First-principles data

Sc2GeSe4 (C2/m) by LDA (remark: doubtful: it includes the strain energy of another functional's geometry) -> formation energy -1.27 eV per atom
TiCr5 (C2/m) by r2SCAN (remark: without LO-TO splitting) -> highest zone-center phonon 364 cm⁻¹
Al2PBi (I-42d) by PET-OMAD-S (machine-learned potential) -> elastic constant C44 39.67 GPa, Poisson's ratio (Hill average) 0.285, longitudinal speed of sound in a polycrystal 4.507 km/s, transverse speed of sound in a polycrystal 2.471 km/s, elastic Debye temperature 279.4 K
BaMgAg (P4/nmm) by r2SCAN (remark: doubtful: the average over energy may be far from the value at the Fermi level itself, and can even change the other way) -> density of states within about 0.2 eV of the Fermi level 0.788 states/eV per atom
BeZnS2 (P3m1) by r2SCAN -> lattice constant a 3.619 Å, lattice constant c 5.992 Å, density 3.383 g/cm³, mean distance to the nearest neighbour 2.168 Å, shortest distance from S to its first shell of neighbours 2.100 Å, longest distance from S to its first shell of neighbours 2.315 Å
RbK2LuBr6 (R3) by B1WC -> theoretical band gap 5.81 eV
SrNaN (I4mm) by HSE06 -> formation energy 0.36 eV per atom
LiLa2TaO6 (P21/c) by PBEsol -> static dielectric constant 30.7
La2AsBr2 (C2/m) by rVV10 -> volume 32.9 Å³ per atom
Fe2Ga2S5 (P-3m1), [11-20] axis strained by +2.4%, remaining dimensions unchanged by LDA (remark: not the ground state) -> density of states within about 0.2 eV of the Fermi level 0.954 states/eV per atom, spin polarisation near the Fermi level -67.74 %, largest spin moment on one atom 3.115 μB
frankdicksonite (barium fluoride), -1% biaxial strain parallel to (001) by PBEsol -> lowest optical phonon at the zone centre (negative if imaginary) 186.9 cm⁻¹, mean lattice thermal conductivity at 300 K 7.733 W/(m K), lattice thermal conductivity across the c axis at 300 K 7.673 W/(m K), lattice thermal conductivity along the c axis at 300 K 7.853 W/(m K), mean lattice thermal conductivity at 300 K with a single isotope of each element 7.754 W/(m K); vs measured: unstrained BaF2 (Fm-3m): thermal conductivity = 0.109 W/(cm K) (single crystal, 305 K), thermal conductivity = 11 W/(m K) (single crystal, 300 K); unstrained BaF2 (fluorite, Fm-3m): thermal conductivity = 0.11 W/(cm K) (single crystal, 323 K)
PbSn4SeTe4 (I4mm), +1% biaxial strain parallel to (100) by HSE06 -> volume 32.5 Å³ per atom